Relaxed structures from a DFT study of Sb on Al's site in InAlP2 (P-4m2)

They can include metastable forms and reference structures, such as a clean host or a free molecule. Learned potentials proposed many of the starting structures, and made any amorphous part.

A periodic cell (Al11In12P24Sb, charge +2), relaxed in r2SCAN:
48
Lattice="-4.0164 -8.0328 -5.6938 4.0164 -8.0328 5.6938 -8.0328 4.0164 5.6938" pbc="T T T"
Al -6.073 -6.028 -2.799
P -2.029 -12.045 -1.552
P -6.03 -8.041 -1.551
P -6.012 -4.004 -1.556
P -2.008 -8.118 -1.457
P -2.003 -3.928 -1.456
In -8.047 -4.087 -0.054
In -4.091 -8.027 0.055
In -4.081 -4.028 0.061
P -0.105 -14.058 1.447
P -4.012 -10.054 1.549
P -8.029 -6.027 1.547
P -7.934 -2.005 1.456
P -0.013 -10.044 1.557
P -4.016 -6.027 1.579
P 0.001 -6.022 1.59
P -4.02 -1.996 1.551
P -0.018 -1.995 1.553
Al -6.025 -10.039 2.823
Al -2.022 -10.027 2.848
Al -10.043 -6.067 2.795
Al -6.031 -6.021 2.849
Sb -10.045 -2.008 2.835
Al -2.011 -6.021 2.869
Al -5.979 -2.01 2.906
Al -2.022 -2.019 2.859
P -6.019 -12.049 4.105
P -6.028 -8.036 4.117
P -1.997 -8.034 4.143
P 1.989 -8.036 4.142
P -6.019 -4.024 4.15
P -2.012 -4.016 4.146
P -6.017 0.01 4.143
In -8.03 -7.958 5.634
In -4.024 -7.956 5.637
In -0.007 -8.029 5.698
In -7.958 -3.993 5.749
In -4.005 -4.005 5.696
In -0.015 -4.016 5.692
In -7.954 -0.017 5.75
In -4.016 -0.011 5.702
P -4.006 -6.019 7.242
P 0.011 -6.023 7.232
P -4.018 -2.009 7.246
Al -6.02 -5.981 8.49
Al -1.996 -6.03 8.524
Al -6.007 -2.007 8.548
In -4.005 -4.084 11.316

A periodic cell (Al11In12P24Sb), relaxed in r2SCAN with forces of up to 0.21 eV/Å left:
48
Lattice="-4.0164 -8.0328 -5.6938 4.0164 -8.0328 5.6938 -8.0328 4.0164 5.6938" pbc="T T T"
Al -6.25 -6.049 -2.847
P -2.068 -12.035 -1.598
P -6.031 -4.038 -1.596
P -2.025 -8.093 -1.488
P -6.048 -8.037 -1.539
P -2.04 -3.944 -1.491
In -0.081 -12.057 -0.054
In -8.03 -8.029 0.044
In -4.064 -8.022 0.03
In -7.985 -4.018 -0.005
In -4.077 -4.02 0.025
P -0.439 -14.076 1.392
P -0.061 -10.067 1.508
P -0.008 -6.017 1.53
P -7.616 -1.996 1.451
P -3.867 -1.994 1.533
P 0.05 -1.982 1.529
P -4.057 -10.052 1.552
P -7.993 -6.006 1.579
P -4.022 -6.022 1.573
Sb -10.062 -2.003 2.598
Al -2.047 -10.047 2.827
Al 1.917 -10.036 2.807
Al -10.022 -6.023 2.817
Al -1.997 -6.007 2.833
Al 1.988 -6.02 2.832
Al -6.036 -10.047 2.885
Al -6.006 -6.035 2.898
Al -5.802 -1.995 2.882
Al -1.916 -2.003 2.852
P -1.999 -8.023 4.09
P 1.936 -8.04 4.084
P -2.017 -4.011 4.14
P -6.036 -12.039 4.199
P -6.022 -8.05 4.196
P -5.988 -4.009 4.16
P -6.003 0.009 4.168
In 3.923 -8.05 5.632
In -3.956 -8.014 5.683
In -0.028 -8.028 5.686
In -8.005 -4.009 5.691
In -3.999 -4.024 5.728
In -0.023 -4.026 5.697
In -8.016 0.006 5.693
P -0.185 -6.028 7.234
P -4.088 -6.036 7.267
P -4.016 -2.011 7.273
Al -2.11 -6.012 8.583

A periodic cell (Al11In12P24Sb, charge -2), relaxed in r2SCAN with forces of up to 0.16 eV/Å left:
48
Lattice="-4.0164 -8.0328 -5.6938 4.0164 -8.0328 5.6938 -8.0328 4.0164 5.6938" pbc="T T T"
Al -6.154 -6.018 -2.845
Sb -2.712 -6.046 -2.567
P -2.033 -12.091 -1.632
P -6.017 -8.042 -1.58
P -6.071 -4.007 -1.557
P -1.94 -8.383 -1.41
P -1.972 -3.719 -1.449
In -3.986 -12.056 -0.001
In -8.001 -8.039 -0.024
In -3.996 -8.014 -0.04
In -4.019 -4.021 -0.05
In -7.999 -3.922 0.09
P -0.505 -14.039 1.228
P -4.044 -10.049 1.548
P -7.97 -6.037 1.533
P -3.987 -6.018 1.534
P 0.004 -6.032 1.498
P -3.935 -1.998 1.536
P 0.062 -1.971 1.546
P -0.01 -10.078 1.554
P -7.966 -1.989 1.665
Al -2.041 -10.047 2.836
Al -9.982 -6.106 2.799
Al -1.986 -6.026 2.821
Al -5.94 -1.98 2.788
Al -1.954 -2.002 2.81
Al -6.018 -10.056 2.869
Al -5.974 -6.031 2.851
P -2.01 -8.031 4.118
P 1.954 -8 4.078
P -5.963 -4.004 4.122
P -1.959 -4.014 4.103
P -6 0.007 4.149
P -6.012 -12.039 4.188
P -5.972 -8.04 4.161
In 3.959 -8.072 5.611
In -8.058 -7.976 5.591
In -0.005 -8.031 5.693
In -7.957 -4.06 5.687
In -3.958 -4.013 5.662
In -7.999 0.034 5.693
In -3.954 -8.1 5.775
P -4.045 -5.998 7.227
P -0.135 -6.025 7.247
P -3.993 -2.01 7.236
Al -6.046 -5.948 8.501
Al -6.025 -2.019 8.497
Al -2.083 -6.008 8.567

A periodic cell (Al11In12P24Sb, charge -1, atomic moments summing to 0.4 μB), relaxed in r2SCAN with forces of up to 0.12 eV/Å left:
48
Lattice="-4.0164 -8.0328 -5.6938 4.0164 -8.0328 5.6938 -8.0328 4.0164 5.6938" pbc="T T T"
Al -6.121 -6.013 -2.865
Sb -2.544 -6.02 -2.485
P -2.023 -12.114 -1.608
P -5.994 -8.028 -1.583
P -6.043 -4.016 -1.551
P -1.955 -8.423 -1.431
P -1.98 -3.64 -1.427
In -3.993 -8.069 -0.007
In -4.021 -3.966 0.001
In -8.024 -3.967 0.053
P -0.31 -14.04 1.324
P -7.99 -6.051 1.519
P -3.982 -6.022 1.511
P -0.003 -6.037 1.49
P -4.039 -10.07 1.565
P -0.001 -10.071 1.561
P -8.059 -2.001 1.627
P -4.005 -1.971 1.572
P 0.039 -1.979 1.553
Al -6.039 -10.058 2.85
Al -2.024 -10.051 2.845
Al -9.996 -6.153 2.794
Al -5.985 -6.032 2.819
Al -1.991 -6.035 2.818
Al -6.028 -1.988 2.821
Al -1.98 -1.996 2.819
P -5.992 -8.035 4.126
P -2.021 -8.036 4.127
P 1.972 -7.969 4.102
P -5.992 -4.018 4.11
P -1.973 -4.015 4.094
P -6.016 0.01 4.138
P -6.019 -12.048 4.155
In -8.042 -7.977 5.603
In -3.976 -4.014 5.644
In -3.982 -0.008 5.649
In -4.004 -8.075 5.744
In -0.011 -8.029 5.684
In -7.977 -4.072 5.687
In 0.016 -4.02 5.677
In -8.001 0.041 5.704
P -4.033 -5.994 7.216
P -0.091 -6.02 7.233
P -4.007 -2.014 7.211
Al -2.058 -6.013 8.543
Al -6.03 -5.897 8.499
Al -6.029 -2.015 8.489
In -4.049 -4.056 11.319

A periodic cell (Al11In12P24Sb, charge +1, atomic moments summing to 0.5 μB), relaxed in r2SCAN:
48
Lattice="-4.0164 -8.0328 -5.6938 4.0164 -8.0328 5.6938 -8.0328 4.0164 5.6938" pbc="T T T"
Al -6.089 -6.034 -2.845
Sb -2.015 -6.023 -2.819
P -2.04 -12.071 -1.561
P -6.036 -8.032 -1.556
P -6.016 -4.024 -1.577
P -2.016 -8.225 -1.429
P -2.016 -3.815 -1.429
In -8.046 -4.073 -0.07
In -4.082 -8.046 0.046
In -4.078 -4.001 0.047
P -0.151 -14.061 1.423
P -7.9 -2.007 1.416
P -8.041 -6.024 1.533
P -4.038 -10.066 1.559
P -0.013 -10.063 1.56
P -4.021 -6.023 1.556
P -0.005 -6.019 1.556
P -4.017 -1.983 1.562
P -0.005 -1.982 1.573
Al -6.051 -10.046 2.824
Al -2.029 -10.041 2.838
Al -10.041 -6.091 2.819
Al -6.039 -6.018 2.831
Al -2.01 -6.019 2.843
Al -5.995 -1.999 2.873
Al -2.015 -2.009 2.854
P -6.044 -12.055 4.109
P -6.043 -8.033 4.108
P -2.002 -8.031 4.115
P 1.978 -8.01 4.135
P -6.04 -4.017 4.133
P -2.019 -4.017 4.133
P -6.045 0.012 4.137
In -8.05 -7.981 5.632
In -4.027 -7.975 5.623
In -0.018 -8.029 5.688
In -7.986 -4.024 5.743
In -4.025 -4.009 5.677
In -0.022 -4.02 5.685
In -7.989 0.021 5.746
In -4.031 -0.003 5.681
P -4.039 -6.02 7.223
P -0.037 -6.026 7.229
P -4.034 -2.007 7.226
Al -6.037 -5.954 8.509
Al -2.037 -6.03 8.514
Al -6.024 -2.007 8.535
In -4.031 -4.074 11.329

A periodic cell (Al11In12P24Sb), relaxed in r2SCAN with forces of up to 0.13 eV/Å left:
48
Lattice="-4.0164 -8.0328 -5.6938 4.0164 -8.0328 5.6938 -8.0328 4.0164 5.6938" pbc="T T T"
Al -6.118 -6.041 -2.868
Sb -1.999 -6.023 -2.833
P -2.033 -12.085 -1.562
P -6.005 -4.039 -1.589
P -6.023 -8.027 -1.548
P -2.009 -8.273 -1.406
P -2.016 -3.768 -1.406
In -4.057 -8.058 0.046
In -8.031 -8.031 0.001
In -8.004 -4.06 -0.046
In -4.065 -3.98 0.044
In 0.028 -3.974 0.049
P -0.225 -14.072 1.411
P -7.779 -2.005 1.4
P -4.006 -6.019 1.549
P 0.011 -6.019 1.533
P -4.045 -10.068 1.579
P -0.004 -10.078 1.567
P -8.013 -6.024 1.553
P -3.961 -1.976 1.579
P 0.042 -1.974 1.588
Al -2.021 -10.047 2.84
Al 1.983 -9.966 2.842
Al -10.012 -6.097 2.848
Al -6.009 -6.02 2.849
Al -1.986 -6.012 2.825
Al -6.044 -10.052 2.862
Al -5.939 -1.99 2.87
Al -1.963 -2.002 2.858
P -6.022 -8.033 4.141
P -1.985 -8.02 4.099
P 1.973 -7.994 4.127
P -6.019 -4.011 4.144
P -2.001 -4.016 4.134
P -6.036 -12.056 4.153
P -6.034 0.012 4.158
In 3.977 -8.08 5.649
In -8.057 -8.008 5.649
In -3.982 -7.987 5.648
In -0.014 -8.032 5.693
In -7.993 -4.048 5.738
In -4.005 -4.012 5.686
In -0.007 -4.018 5.695
P -4.05 -6.016 7.241
P -0.084 -6.026 7.235
P -4.016 -2.008 7.239
Al -2.057 -6.025 8.543
Al -6.022 -2.006 8.531

A periodic cell (Al11In12P24Sb, charge -1, atomic moments summing to 0.3 μB), relaxed in r2SCAN with forces of up to 0.12 eV/Å left:
48
Lattice="-4.0164 -8.0328 -5.6938 4.0164 -8.0328 5.6938 -8.0328 4.0164 5.6938" pbc="T T T"
Al -6.234 -6.037 -2.847
P -2.054 -12.09 -1.589
P -6.052 -4.034 -1.574
P -2.02 -8.277 -1.459
P -6.04 -8.036 -1.547
P -2.029 -3.843 -1.525
In -0.07 -12.052 -0.029
In -4.043 -8.053 0.021
In -8.023 -8.028 0.031
In -8.012 -4 0.024
In -4.04 -4 -0.013
In -0.013 -3.995 -0.018
P -0.425 -14.06 1.422
P -0.043 -10.064 1.538
P -4.01 -6.02 1.539
P -0.009 -6.019 1.503
P -7.643 -1.98 1.466
P -3.885 -2 1.548
P 0.047 -1.996 1.538
P -4.064 -10.066 1.57
P -8.001 -6.019 1.574
Sb -10.079 -2.091 2.695
Al -2.043 -10.053 2.836
Al 1.936 -9.978 2.834
Al -10.025 -6.103 2.827
Al -1.992 -6.019 2.817
Al 1.979 -6.032 2.83
Al -1.923 -2.006 2.846
Al -6.048 -10.055 2.887
Al -5.998 -6.035 2.871
Al -5.827 -1.991 2.873
P -2.008 -8.023 4.095
P 1.943 -8.002 4.108
P -5.993 -4.015 4.147
P -2.002 -4.021 4.127
P -6.055 -12.043 4.202
P -6.03 -8.045 4.183
P -6.008 0.006 4.169
In -3.973 -8.012 5.696
In -0.031 -8.033 5.696
In 3.928 -8.037 5.673
In -8.015 -4.038 5.691
In -3.995 -4.019 5.708
In -0.01 -4.036 5.699
P -0.178 -6.033 7.247
P -4.084 -6.013 7.262
P -4.024 -2.012 7.263
Al -2.111 -6.016 8.582

A periodic cell (Al11In12P24Sb, charge -2), relaxed in r2SCAN with forces of up to 0.24 eV/Å left:
48
Lattice="-4.0164 -8.0328 -5.6938 4.0164 -8.0328 5.6938 -8.0328 4.0164 5.6938" pbc="T T T"
Al -6.087 -6.053 -3.001
P -6.057 -4.078 -1.687
P -2.021 -12.032 -1.572
P -6.029 -8 -1.58
P -1.969 -8.095 -1.512
P -2.048 -3.832 -1.45
In -8.091 -4.068 -0.142
In -8.026 -7.992 -0.041
In -4.024 -7.971 -0.043
In -4.139 -3.9 -0.006
In -0.065 -12.109 0.062
P -7.084 -2.011 0.784
P -4.055 -10.002 1.522
P -8.024 -5.991 1.523
P -4.024 -5.964 1.509
P 0.02 -5.962 1.471
P -0.05 -14.071 1.585
P -0.034 -10.044 1.557
P -3.96 -1.955 1.636
P 0.064 -1.946 1.555
Al -1.977 -5.947 2.749
Al -6.063 -10.013 2.812
Al -2.053 -10.023 2.843
Al -10.011 -6.012 2.847
Al -6.016 -6.002 2.818
Al 1.98 -5.988 2.818
Al -1.931 -1.964 2.826
Al 1.947 -9.981 2.861
Al -6.118 -1.97 2.892
Sb -9.133 -1.926 2.862
P -2.019 -7.928 4.015
P -6.13 -12.019 4.098
P -6.108 -8.011 4.112
P 1.94 -7.973 4.119
P -6.018 -4.021 4.127
P -1.997 -3.984 4.107
P -6.029 0.069 4.128
In -4.058 -7.963 5.574
In -0.092 -8.053 5.682
In 3.921 -7.953 5.709
In -8.011 -4.03 5.704
In -4.01 -4.017 5.659
In -0.013 -3.996 5.676
In -8.03 0.103 5.676
P -4.093 -6.021 7.222
P -0.122 -6.008 7.195
P -4.045 -1.986 7.196
Al -2.081 -5.991 8.506

A periodic cell (Al11In12P24Sb, charge -2), relaxed in r2SCAN:
48
Lattice="-4.0164 -8.0328 -5.6938 4.0164 -8.0328 5.6938 -8.0328 4.0164 5.6938" pbc="T T T"
In -4.113 -7.976 -5.59
Al -6.096 -6.072 -2.939
Al -2.014 -10.129 -2.798
P -6.05 -4.086 -1.617
P -2.013 -12.105 -1.516
P -6.048 -8.035 -1.54
P -2.03 -8.29 -1.41
P -2.086 -3.739 -1.366
In -8.069 -4.12 -0.096
In -4.062 -8.058 0.022
In -0.006 -8.056 0.031
In -8.039 -8.028 0.01
In -4.127 -3.953 0.049
In -0.032 -3.99 0.024
In -0.065 -12.161 0.125
P -7.487 -2.045 1.139
P -4.029 -6.021 1.548
P 0.002 -6.014 1.544
P -4.083 -10.069 1.594
P -0.032 -10.077 1.58
P -8.04 -6.033 1.586
P 0.047 -1.994 1.592
P -0.054 -14.102 1.676
P -3.977 -1.988 1.658
Al -1.996 -6.011 2.821
Al -6.079 -10.067 2.891
Al -2.046 -10.068 2.854
Al 1.919 -9.974 2.904
Al -6.022 -6.05 2.867
Al 1.978 -6.031 2.876
Al -6.022 -2.004 2.917
Al -1.946 -2.003 2.863
Sb -9.28 -1.993 3.097
P -2.01 -8.012 4.088
P -2.013 -4.023 4.15
P -6.139 -12.069 4.18
P -6.111 -8.051 4.174
P 1.961 -7.993 4.169
P -6.025 -4.053 4.164
P -6.05 0.02 4.182
In -4.036 -7.985 5.62
In -0.05 -8.066 5.727
In -4.019 -4.054 5.715
In -0.014 -4.04 5.717
P -4.106 -6.053 7.279
P -0.136 -6.042 7.259
P -4.049 -2.022 7.251
Al -2.097 -6.029 8.565

A periodic cell (Al11In12P24Sb, charge -1, atomic moments summing to 0.3 μB), relaxed in r2SCAN:
48
Lattice="-4.0164 -8.0328 -5.6938 4.0164 -8.0328 5.6938 -8.0328 4.0164 5.6938" pbc="T T T"
Al -6.166 -6.037 -2.868
Sb -1.989 -6.017 -2.817
P -2.034 -12.114 -1.573
P -6.035 -8.032 -1.559
P -6.039 -4.036 -1.583
P -2.025 -8.347 -1.45
P -2.039 -3.695 -1.447
In -0.042 -12.05 -0.017
In -4.042 -8.068 0.014
In -8.024 -4.03 -0.019
In -4.057 -3.968 0.014
In -0.015 -3.975 0.004
P -7.733 -1.997 1.426
P -0.28 -14.066 1.461
P -0.028 -10.058 1.548
P -8.018 -6.032 1.547
P -4.01 -6.02 1.522
P -0.01 -6.022 1.494
P -4.062 -10.069 1.571
P -3.942 -1.974 1.569
P 0.042 -1.993 1.561
Al -2.036 -10.051 2.835
Al 1.956 -9.923 2.829
Al -10.023 -6.142 2.834
Al -6.011 -6.03 2.837
Al -1.994 -6.016 2.807
Al 1.986 -6.026 2.817
Al -1.951 -2 2.84
Al -6.056 -10.055 2.864
Al -5.911 -1.989 2.859
P -6.039 -8.037 4.148
P -2.003 -8.019 4.092
P 1.966 -7.969 4.12
P -6.018 -4.017 4.126
P -2.004 -4.017 4.115
P -6.063 -12.05 4.169
P -6.041 0.011 4.15
In -3.993 -8.007 5.666
In -0.021 -8.026 5.687
In 3.953 -8.047 5.681
In -8.029 -4.051 5.688
In -4.009 -4.015 5.676
In -0.009 -4.028 5.687
In -4.019 0.001 5.684
P -4.074 -6.01 7.236
P -0.131 -6.026 7.241
P -4.028 -2.01 7.232
Al -2.092 -6.017 8.55

A periodic cell (Al23In24P48Sb, charge +2), relaxed in r2SCAN:
96
Lattice="0 8.0328 11.3876 8.0328 -12.0491 0 8.0328 12.0491 0" pbc="T T T"
In 8.048 -0.007 0.005
In 12.038 -0.008 0.004
In 8.045 4.025 0.005
In 12.042 4.026 0.005
P 7.931 -10.036 1.456
P 8.025 -6.018 1.545
P 4.026 -2.011 1.548
P 4.122 2.012 1.454
P 8.034 2.009 1.542
P 12.05 2.009 1.541
P 4.025 6.03 1.546
P 8.024 10.037 1.546
P 8.034 -2.008 1.553
P 12.049 -2.008 1.554
P 8.033 6.024 1.553
P 12.051 6.025 1.555
Al 6.018 -6.014 2.846
Al 10.04 -5.97 2.793
Al 6.034 -2.017 2.847
Al 10.04 -2.009 2.845
Sb 2.009 2.007 2.836
Al 6.032 6.035 2.845
Al 10.041 6.027 2.844
Al 6.015 10.033 2.847
Al 10.04 9.987 2.792
Al 6.086 2.01 2.904
Al 10.041 2.011 2.853
Al 13.996 2.01 2.902
P 6.026 -4.016 4.143
P 10.043 -4.02 4.144
P 6.038 -0.008 4.146
P 10.043 -0.001 4.133
P 14.047 -0.007 4.145
P 6.038 4.027 4.144
P 10.042 4.021 4.135
P 14.049 4.027 4.145
P 6.028 8.033 4.142
P 10.043 8.038 4.144
P 2.009 4.105 4.231
P 10.041 11.96 4.233
In 8.031 -4.009 5.687
In 8.056 0.004 5.702
In 12.029 0.004 5.702
In 8.055 4.02 5.703
In 12.03 4.02 5.702
In 4.023 8.04 5.687
In 8.032 8.026 5.69
In 12.053 8.025 5.69
In 4.099 0.003 5.753
In 4.1 4.017 5.751
In 15.985 4.017 5.753
In 7.952 12.053 5.753
P 8.029 -6.008 7.248
P 8.027 -2.01 7.24
P 8.031 2.01 7.242
P 12.054 2.01 7.242
P 4.022 6.04 7.248
P 8.036 6.026 7.24
P 12.047 6.026 7.24
P 4.023 10.039 7.239
P 8.036 10.028 7.247
P 12.046 10.027 7.247
P 4.018 2.011 7.266
P 8.033 14.06 7.268
Al 6.026 -2.011 8.538
Al 10.04 -2.008 8.511
Al 10.041 2.027 8.524
Al 2.008 6.012 8.53
Al 6.037 6.022 8.541
Al 10.04 6.027 8.538
Al 14.044 6.021 8.54
Al 6.021 10.04 8.538
Al 10.04 10.04 8.55
Al 6.037 2.017 8.551
Al 6.011 14.065 8.552
Al 10.041 14.06 8.564
P 6.008 -0.002 9.83
P 10.044 0.001 9.804
P 2.011 4.022 9.839
P 6.026 4.021 9.84
P 10.043 4.019 9.833
P 14.06 4.02 9.841
P 2.011 8.034 9.809
P 6.046 8.035 9.832
P 10.043 8.032 9.834
P 14.042 8.032 9.833
P 6.046 12.047 9.832
P 10.044 12.048 9.834
In 8.037 0.082 11.321
In 4.019 7.958 11.326
In 4.016 12.13 11.322
In 8.035 20.006 11.326
In 4.021 4.002 11.384
In 8.038 4.035 11.378
In 12.047 4.035 11.379
In 8.033 16.051 11.382

A periodic cell (Al23In24P48Sb, charge -2), relaxed in r2SCAN:
96
Lattice="0 8.0328 11.3876 8.0328 -12.0491 0 8.0328 12.0491 0" pbc="T T T"
In 8.058 -8.019 0.004
In 0.043 -0.004 0.031
In 4.03 0.056 0.025
In 4.036 3.951 0.015
P 8.014 -5.98 1.532
P 3.993 -2.034 1.511
P 8.005 -1.994 1.518
P 12.027 -1.991 1.52
P 8.019 2.015 1.535
P 12.018 2.016 1.545
P 4 6.048 1.5
P 8.012 6.005 1.517
P 12.033 6.016 1.51
P 8.012 9.994 1.54
P 7.945 -10.029 1.556
P 3.943 2.009 1.555
Al 5.951 2.01 2.74
Al 5.998 -6.01 2.83
Al 10.041 -5.779 2.802
Al 5.988 -2.009 2.82
Al 10.017 -1.902 2.816
Al 10.014 2.01 2.823
Al 10.024 5.916 2.814
Al 5.993 6.025 2.818
Al 10.032 9.794 2.813
Al 5.994 10.032 2.836
Al 14.018 2.014 2.869
Sb 1.549 2.014 3.572
P 6.019 -4.01 4.13
P 10.039 -3.833 4.136
P 5.987 0.011 4.094
P 14.003 -0.016 4.131
P 10.008 0.051 4.142
P 5.992 4.003 4.094
P 10.018 3.963 4.141
P 14.009 4.045 4.128
P 10.038 7.846 4.14
P 6.014 8.028 4.13
P 1.967 4.573 4.301
P 9.984 11.487 4.317
In 8.035 -4.04 5.684
In 3.99 -0.077 5.657
In 7.977 -0.011 5.663
In 12.017 -0.009 5.695
In 7.986 4.013 5.657
In 12.026 4.038 5.69
In 16.021 4.013 5.668
In 3.995 4.08 5.661
In 4.004 8.044 5.687
In 12.04 8.03 5.682
In 8.03 8.059 5.683
In 7.973 12.059 5.685
P 8.015 -2.013 7.231
P 3.956 1.998 7.154
P 8.002 2.002 7.213
P 12.026 2.016 7.232
P 8.016 6.02 7.214
P 7.988 -6.016 7.272
P 12.037 6.033 7.254
P 4.01 6.053 7.263
P 3.992 10.042 7.258
P 7.979 10.034 7.276
P 12.063 10.009 7.275
P 7.994 14.067 7.259
Al 5.972 1.992 8.478
Al 10.012 2.004 8.525
Al 1.978 6.04 8.537
Al 6.016 6.031 8.521
Al 10.015 6.03 8.523
Al 10.015 10.036 8.52
Al 6.004 14.07 8.541
Al 10.009 14.053 8.513
Al 6.031 -2.02 8.56
Al 10.013 -2.005 8.55
Al 14.041 6.065 8.563
Al 5.994 10.023 8.57
P 6.033 0.009 9.82
P 10.049 0.012 9.83
P 1.993 4.01 9.805
P 5.998 3.997 9.774
P 10.014 4.021 9.808
P 14.029 4.038 9.809
P 2.019 8.034 9.841
P 6.008 8.002 9.828
P 10.028 8.034 9.824
P 10.036 12.047 9.812
P 6.002 12.068 9.805
P 14.078 8.049 9.877
In 4.007 4.014 11.342
In 7.992 4.029 11.342
In 8.006 12.035 11.345
In 8.006 16.049 11.346
In 12.033 4.031 11.351
In 8.008 8.054 11.364
In 12.042 8.056 11.373
In 12.049 12.037 11.358

A periodic cell (Al23In24P48Sb, charge -1, atomic moments summing to 0.4 μB), relaxed in r2SCAN:
96
Lattice="0 8.0328 11.3876 8.0328 -12.0491 0 8.0328 12.0491 0" pbc="T T T"
In 12.04 0.01 0.002
In 4.012 0.046 0.074
In 4.022 3.974 0.052
P 7.803 -10.032 1.371
P 8.034 -5.998 1.544
P 4.024 -2.042 1.535
P 8.027 -1.997 1.54
P 12.051 -1.999 1.541
P 8.012 2.014 1.544
P 11.983 2.014 1.547
P 8.026 6.011 1.535
P 12.049 6.01 1.532
P 4.021 6.056 1.526
P 3.951 2.018 1.619
P 8.04 10.009 1.552
Al 6.017 -6.018 2.838
Al 10.058 -5.828 2.822
Al 6.019 -2.015 2.844
Al 10.037 -1.929 2.832
Al 5.98 2.01 2.805
Al 9.997 2.013 2.843
Al 13.99 2.011 2.836
Al 10.035 5.94 2.827
Al 6.015 6.03 2.837
Al 10.06 9.839 2.832
Al 6.021 10.035 2.843
Sb 1.47 2.008 3.329
P 6.028 -4.019 4.146
P 10.035 -3.876 4.148
P 6.03 0 4.126
P 10.04 0.036 4.147
P 14.059 -0.006 4.129
P 6.027 4.018 4.123
P 14.06 4.027 4.128
P 6.023 8.031 4.145
P 10.032 3.981 4.152
P 10.034 7.884 4.151
P 2.035 4.449 4.279
P 10.068 11.612 4.286
In 8.029 -7.985 5.699
In 8.035 -4.014 5.701
In 4.052 -0.06 5.707
In 8.026 0 5.689
In 12.058 -0.005 5.689
In 8.018 4.018 5.691
In 12.056 4.019 5.678
In 4.05 4.08 5.704
In 4.009 8.044 5.694
In 8.03 8.03 5.702
In 12.045 8.024 5.689
In 8.027 12.004 5.703
P 3.988 2.011 7.188
P 8.028 2.007 7.238
P 12.057 2.011 7.23
P 12.038 6.015 7.24
P 8.026 14.059 7.213
P 8.011 -5.994 7.284
P 8.03 -2.003 7.25
P 8.02 6.02 7.251
P 4.029 6.061 7.278
P 4.01 10.046 7.254
P 7.999 10.01 7.287
P 12.059 10.005 7.277
Al 5.995 2.014 8.496
Al 10.047 2.006 8.529
Al 10.03 6.021 8.537
Al 14.032 6.033 8.544
Al 10.027 10.029 8.543
Al 6.031 14.055 8.53
Al 10.024 14.058 8.514
Al 6.028 -2.021 8.554
Al 10.033 -2.003 8.552
Al 2.005 6.04 8.551
Al 6.022 6.043 8.563
Al 6.001 10.03 8.574
P 6.003 0.019 9.8
P 10.067 0.012 9.836
P 2.01 4.011 9.818
P 6.02 4.008 9.812
P 10.037 4.013 9.826
P 14.06 4.018 9.818
P 10.031 8.024 9.839
P 14.038 8.022 9.838
P 6.004 12.058 9.833
P 10.033 12.052 9.816
P 2.032 8.039 9.851
P 5.998 8.028 9.865
In 8.03 0.065 11.329
In 4.022 4.004 11.365
In 8.022 4.029 11.371
In 12.056 4.031 11.363
In 8.018 8.045 11.384
In 8.018 12.043 11.365
In 12.042 12.042 11.369
In 8.031 16.051 11.371
In 8.036 20.024 11.353

A periodic cell (Al23In24P48Sb, charge +1, atomic moments summing to 0.5 μB), relaxed in r2SCAN:
96
Lattice="0 8.0328 11.3876 8.0328 -12.0491 0 8.0328 12.0491 0" pbc="T T T"
In 8.044 -0.001 0.005
In 12.044 -0.003 0.005
P 7.894 -10.037 1.429
P 4.157 2.012 1.43
P 8.03 -6.013 1.549
P 8.047 2.011 1.545
P 12.035 2.011 1.544
P 4.021 6.037 1.549
P 8.034 6.017 1.549
P 12.052 6.018 1.548
P 4.022 -2.023 1.552
P 8.034 -2.003 1.553
P 12.05 -2.005 1.553
P 8.032 10.024 1.555
Al 6.02 -6.02 2.846
Al 10.04 -5.916 2.82
Al 6.03 -2.015 2.849
Al 10.041 -1.976 2.845
Al 6.029 6.031 2.845
Al 10.042 5.994 2.84
Al 10.043 9.934 2.824
Al 6.019 10.036 2.848
Sb 2.01 2.012 2.9
Al 6.077 2.009 2.874
Al 10.04 2.01 2.851
Al 14.004 2.009 2.871
P 6.027 -4.019 4.143
P 6.033 -0.004 4.143
P 10.044 0.015 4.144
P 14.057 -0.003 4.143
P 6.032 4.023 4.141
P 10.043 4.004 4.14
P 14.057 4.02 4.142
P 6.029 8.032 4.143
P 10.044 7.976 4.149
P 10.045 -3.961 4.151
P 2.015 4.258 4.274
P 10.046 11.815 4.272
In 8.033 -4.008 5.692
In 4.077 -0.025 5.745
In 8.045 0.001 5.699
In 12.043 0.003 5.699
In 4.078 4.048 5.744
In 8.046 4.016 5.695
In 12.041 4.017 5.694
In 16.013 4.05 5.74
In 4.024 8.042 5.693
In 8.034 8.022 5.695
In 12.054 8.022 5.694
In 7.98 12.026 5.745
P 8.03 -2.008 7.247
P 4.013 2.013 7.238
P 8.031 2.009 7.241
P 12.055 2.011 7.24
P 8.036 6.017 7.243
P 12.046 6.018 7.242
P 4.02 10.043 7.247
P 8.039 14.066 7.237
P 8.022 -5.997 7.268
P 4.031 6.053 7.268
P 8.026 10.016 7.264
P 12.056 10.014 7.264
Al 6.03 -2.017 8.549
Al 10.04 -2.007 8.527
Al 6.023 2.018 8.534
Al 10.042 2.021 8.528
Al 2.009 6.019 8.54
Al 6.042 6.026 8.548
Al 10.04 6.021 8.54
Al 14.039 6.024 8.546
Al 6.017 10.034 8.549
Al 6.027 14.068 8.533
Al 10.041 14.06 8.544
Al 10.04 10.035 8.55
P 6.008 0.007 9.816
P 10.043 0.005 9.818
P 2.01 4.016 9.836
P 6.027 4.017 9.835
P 10.044 4.016 9.836
P 14.061 4.017 9.834
P 2.008 8.034 9.827
P 6.044 8.028 9.838
P 10.044 8.027 9.837
P 14.043 8.026 9.836
P 6.046 12.058 9.817
P 10.043 12.051 9.829
In 8.024 0.068 11.334
In 4.024 7.968 11.345
In 4.028 12.117 11.335
In 8.026 20.015 11.347
In 4.022 4.003 11.382
In 8.035 4.03 11.382
In 12.053 4.03 11.381
In 8.039 12.053 11.384
In 12.047 12.053 11.384
In 8.032 16.051 11.383
